When La4Pb2O (No. 139) is calculated with MACE-MPA-0 (machine-learned potential), the formation energy from the elements is -1.26 eV/atom.